{"compound": "clean Cu(111)", "system": "reaction Ru(EtCp)2 → C14H17Ru* + H* (by C-H scission; Ru(EtCp)2 = bis(ethylcyclopentadienyl)ruthenium) at a full inhibitor layer of butylamine (bound by BuNH2 → C4H10N* + ½ H2; 6.1 per nm²), lateral cell area 1.48 nm², under 10 Pa of gas", "method": "transition-state theory on rev-vdW-DF2//r2SCAN+rVV10", "remark": "not checked against measurements; a surface atom is drawn up, over an unknown barrier; an inhibitor lifts off the surface, over an unknown barrier; from a constrained structure, not a true saddle; includes a rearrangement of the surface; with estimated vibrations", "Arrhenius activation energy of the reaction from the adsorbed state (250 °C) [eV]": 2.76, "log10 of the rate constant of the reaction from the adsorbed state in s⁻¹ (250 °C)": -12.7, "log10 of the reaction probability per collision (250 °C)": -28.6}
{"compound": "non-crystalline Al2O3 with 7.2 surface OH groups per square nanometer", "system": "reaction Mo(CO)6 → Mo(CO)5* + CO at a full inhibitor layer of trichloro(propyl)silane (bound by Si(nPr)Cl3 + H* → SiC3H7Cl2* + HCl; 2.7 per nm²), less one molecule per cell,, lateral cell area 1.11 nm², under 10 Pa of gas", "method": "transition-state theory on optB88-vdW//r2SCAN+rVV10", "remark": "not checked against measurements; an unconfirmed saddle; one patch of a glass that a learned potential made; the slab has a lower form; with estimated vibrations", "Arrhenius activation energy of the reaction from the adsorbed state (250 °C) [eV]": 1.52, "log10 of the rate constant of the reaction from the adsorbed state in s⁻¹ (250 °C)": -2.9, "log10 of the reverse rate constant in s⁻¹ (250 °C)": 6.9, "log10 of the reaction probability per collision (250 °C)": -10.4}